DFT results

Within DD-RSH-CAM, Ge on Zr's site in HfZrO4 (Cmmm) is found to have a lowest stable charge of -2 e. Within RPBE, an adsorbed bismuth cluster of 5 atoms on clean distorted cubic TaN(100) (most stable configuration found, no reaction with the surface) (remark: the same calculation in r2SCAN+rVV10 missed its lab check; a larger cell may hold a lower, longer shape; a soft, vacancy-free slab, unlike the real crystal) is found to have a binding energy per atom against isolated adatoms (positive if bound) of 0.41 eV, an energy to detach one atom as an isolated adatom of 0.15 eV, a binding energy per atom against free atoms (positive if bound) of 2.48 eV and an energy to split into adsorbed clusters of 3 and 2 atoms of 0.07 eV. a single Ti adatom on α-cristobalite SiO2(101) with 4.9 F per nm² (without surface reaction) was studied in GGA-PBEsol (remark: the same calculation in r2SCAN+rVV10 missed its lab check; rests on an intact structure that is metastable against reacting with the surface), where its binding energy against the free atom (positive if bound) equals 0.23 eV. A surface O atom (bonded to H and 2 La, and to Hf of the adsorbate; level with the adsorbate-free surface's top heavy atom) beside the adsorbed product of the step O-H* + O-Hf(NEtMe)3* → (O)2Hf(NEtMe)2* + HNEtMe (earlier: Hf(NEtMe)4 binds at O-H and loses NEtMe as HNEtMe) on hydroxylated h-La2O3(0001) with 10.0 OH nm⁻² (surface coverage 0.83 nm⁻²) was studied in r²SCAN+rVV10 (remark: one of several forms of this termination; the surface is metastable, as it has a lower form; the product may have lower forms), where its bond length O-H equals 0.96 Å, its shortest bond length O-La equals 2.53 Å, its longest bond length O-La equals 2.58 Å and its bond length O-Hf (to the adsorbate) equals 2.23 Å. Within r²SCAN-D4//ωB97X-D3(BJ), the gas-phase dissociative electron attachment e⁻ + TaCl(OH) → TaCl + OH⁻ (remark: not checked against measurements; includes a large, rough spin-orbit shift; a ground state's spin is unsure) is found to have a thermochemical threshold energy at 0 K of 4.26 eV. Within PBEsol on r²SCAN geometries, Ru on Zr's site in amorphous Ru50Zr50 (mean over sites) (remark: not checked against measurements; a learned potential made the glass; only 1 site gave a value) is found to have a substitution energy (against bulk Ru and bulk Zr) of 1.91 eV. Within PBE0-D3(BJ), the gas-phase reaction Mo(O)Me4 → Mo(O)Me3 + Me is found to have a Mo-C distance to the leaving ligand in the reactant of 2.195 Å, a total Wiberg-Mayer bond order to the leaving ligand of 0.76, a relaxed force constant of the bond that breaks of 180 N/m, a Bader charge on the leaving ligand in the reactant of -0.32 e and an electronic dissociation energy to unrelaxed fragments of 254 kJ/mol. Al(C2H5)(acac) adsorbed on Al-terminated θ-CuAl2(001) (acac: acetylacetonate) was studied in rev-vdW-DF2 (remark: this method missed its lab check), where its formation energy (against Al(s), CH4(g), H2O(g) and H2(g)) equals 3.13 eV.